* AsBiGaIn (space group #160), (11-20) face, 4.4 Å slab: HSE06+D4 E_vac − E_CBM 3.38 eV
* MgCdZn3S5 (space group R3m), (11-20) surface, 5.8 Å film: LDA E_vac − E_CBM 3.82 eV
* GeBiSbTe4 (space group R3m), sheet, 1 layer: GGA-PBE (remark: doubtful) E_vac − E_CBM 4.87 eV
* diamond-cubic germanium, (111) face, 6.5 Å slab, dangling bonds saturated with H: GGA-PBEsol E_vac − E_CBM 3.93 eV
* Al₄GaP₅ (space group #44), (100) face, 5.8 Å slab: GGA-PBE E_vac − E_CBM 5.10 eV
* wurtzite CuI (space group P63mc), (10-10) surface, 7.4 Å film: GGA-PBE E_vac − E_CBM 3.16 eV [experiment: CuI (F-43m): electron affinity = 3 eV]
* AsIn₃P₂ (space group #156), (11-20) face, 10.5 Å slab: HSE03 E_vac − E_CBM 3.97 eV
* hexagonal trisodium antimonide, (0001) face, 19.1 Å slab: r²SCAN E_vac − E_CBM 1.86 eV [experiment: Na3Sb (hexagonal, P63/mmc): electron affinity = 2.5 eV (n-type)]
* Cs2CdF4 (space group I4/mmm), (001) surface, 22.3 Å film: GGA-PBE E_vac − E_CBM 1.52 eV
* copper indium selenide (CuInSe₂) (space group #31), (100) face, 6.2 Å slab: HSE E_vac − E_CBM 4.24 eV [experiment: CuInSe2 (chalcopyrite, I-42d): electron affinity = 4.6 eV (300 K)]
* MgSe₂Zn (space group #156), (11-20) face, 4.1 Å slab: HSE E_vac − E_CBM 2.97 eV
* zinc blende boron monophosphide (space group #216), (110) face, 20.9 Å slab: GGA-PBEsol E_vac − E_CBM 5.21 eV
* MoSSe (space group #164), freestanding sheet, N = 3 layers: PBE+D3(BJ) (remark: doubtful) E_vac − E_CBM 4.63 eV
* CdSe₂Zn (space group #8), (010) face, 6.2 Å slab: HSE E_vac − E_CBM 3.47 eV
* θ-aluminium oxide (space group #12), (001) face, 10.9 Å slab: GGA-PBEsol E_vac − E_CBM 3.92 eV [experiment: Al2O3 (phase not stated): electron affinity = 1.92 eV]
* zinc blende GeSi, (110) face, 17.7 Å slab, dangling bonds saturated with H: LDA E_vac − E_CBM 3.79 eV
* vacancy-ordered double perovskite cesium hexaiodostannate(IV), (111) face, 13.9 Å slab: PBE0@PBE E_vac − E_CBM 4.87 eV
* GeSb2Se2Te2 (space group R3m), sheet, 1 layer: rVV10 (remark: doubtful) E_vac − E_CBM 5.61 eV
* tetragonal germanium oxide, (001) face, 7.2 Å slab: GGA-PBE E_vac − E_CBM 6.36 eV
* Hf₃Se₈Zr (space group #12), freestanding sheet, N = 2 layers: PBE0@PBE E_vac − E_CBM 4.39 eV
* BiGe₂S₅Sb (space group #156), freestanding sheet, 1L: LDA (remark: doubtful) E_vac − E_CBM 5.14 eV
* GeSiO4 (space group P2/c), (001) surface, 4.7 Å film: r²SCAN E_vac − E_CBM 3.55 eV
* α-TeI (space group P-1), sheet, 2 layers: LDA E_vac − E_CBM 4.80 eV
* ZnO (space group F-43m), (110) surface, 9.7 Å film: TPSS E_vac − E_CBM 4.60 eV [experiment: ZnO (P63mc): electron affinity = 4.4 eV]